Crystal; Symmetry; Method; Remark; Formation energy [eV per atom]
Ru2FeSn; Fm-3m; MACE-MPA-0 (machine-learned potential); -; 0.00
tetragonal TmNi₂B₂C; I4/mmm, No. 139; PBE; -; -0.48
orthorhombic HfWO₅; Pmn2₁, No. 31; PBE; -; -2.65
rhombohedral Ga₃Al₂P₃As₂; R3m, No. 160; PET-OMAD-S+D3(BJ) (machine-learned potential); -; -0.37
tetragonal HfTi₂VO₈; P-4m2, No. 115; vdW-DF2; doubtful: it includes the strain energy of another functional's geometry; -3.27
Rb5Ag3; P3m1; PET-OMat-S (machine-learned potential); -; 0.10
tetragonal TiTaCN; P4/mmm, No. 123; WC; -; -1.40
tetragonal InGa₅As₂N₈; P-42m, No. 111; MACE-MPA-0 (machine-learned potential); -; 0.00
monoclinic TaWGe₂Si₂; Cm, No. 8; WC; doubtful: it includes the strain energy of another functional's geometry; -0.28
orthorhombic Ag₃Zn₃Sn₂; Pmm2, No. 25; PBE; -; 0.05
rhombohedral BeZnS₂; R-3m, No. 166; SevenNet-0 (machine-learned potential); -; -0.51
CuAu-ordered InGaSb2; P-4m2; PET-OMAD-S (machine-learned potential); -; -0.09
tetragonal BaCaHf₂O₆; P4/mmm, No. 123; MACE-MPA-0 (machine-learned potential); -; -3.46
hexagonal CdIn₂SiO₆; P-6m2, No. 187; PBE; -; -1.50
In3GaSe2S2; R3m; PBE+D3(BJ); -; -0.52
monoclinic Ga₃AlAs₃Sb; Cm, No. 8; MACE-MPA-0 (machine-learned potential); -; -0.32
rhombohedral Sc₅Ga₂N₇; R-3m, No. 166; PBE; -; -1.34
monoclinic BiSbSe₃; C2/m, No. 12; MACE-MPA-0 (machine-learned potential); doubtful: it includes the strain energy of another functional's geometry; -0.24
orthorhombic Pb₂SnHgTe₄; Imm2, No. 44; PBEsol; -; -0.25
orthorhombic Pb₂SnS₂Te; Immm, No. 71; PET-OMat-S (machine-learned potential); -; -0.43
HFeSe2; Pnnm; WC; doubtful; -0.13
LiAlHf2O6; Pmm2; SevenNet-l3i5 (machine-learned potential); -; -2.90
3R-TaSe2; R3m; PBE+D3(BJ); -; -0.81
rhombohedral Ta₃NbCo₈; R3m, No. 160; PBEsol; doubtful: it includes the strain energy of another functional's geometry; -0.24